* Be<sub>3</sub>MgO<sub>4</sub> (010) surface (Cm), 4.3 Å thick film: MACE-MPA-0 (machine-learned potential) γ<sub>surf</sub> 1.07 J/m^2
* cadmium telluride, (110)-cut slab, roughly 14 Å in thickness, outermost Te sites occupied by S: HSE06@PBE valence band maximum below the vacuum level 5.76 eV
* beta-germanium nitride: PBE a 8.126 angstrom, lattice parameter c 3.113 angstrom [expt.: a = 8.038, c = 3.074 Å (β)]
* Cd<sub>4</sub>HgSe<sub>2</sub>Te<sub>3</sub> (Imm2), neutral vacant Se site (site 2 of 2), 30-atom cell, μ<sub>i</sub> = μ<sub>i</sub>(pure element): PBE+D3 (remark: doubtful: it includes the strain energy of another functional's geometry) ΔE<sub>f</sub> 2.59 eV
* In<sub>2</sub>Sb<sub>3</sub> (10-11) surface (P-3m1), 10.7 Å thick film: AM05 WF 4.25 eV
* MgCdCl4 (C2/m): PBE+D3 average electron effective mass 0.45 mₑ
* hcp gadolinium (0001) surface, 8.7 Å thick film: revPBE WF 3.23 eV [expt.: work function 3.3 eV ((0001) face)]
* Al2SeS (P-3m1), sheet, 3 layers: PBEsol+D3 cleavage energy 0.29 J/m^2